ionization of [La(C3H3O4)(H2O)8]²⁺ in water to H⁺ and the conjugate base [La(C3H2O4)(H2O)8]⁺, ligand, in any protonation state: malonate by r2SCAN-D4/SMD//B3LYP-D4 with no outer waters and a literature proton hydration energy (remark: the same calculation in ωB97M-V/SMD missed its lab check; the method's mean absolute error on like measurements is 4.0 log units) => pK_a at 25 °C 3.2
polar orthorhombic HfO2 (Pca21), F(O)–La(Hf) complex, charge +1, spin 1/2, on the O site with 3 Hf at a mean 2.10 Å, about C1 symmetry, nucleus: Hf with 7 O at 2.01 to 2.33 Å, 2.09 Å from the atom with the most spin by r2SCAN on HSE06 geometries (remark: a lower, rearranged state exists; the electron may be partly the host's own) => local spin population from Voronoi analysis -0.010 electrons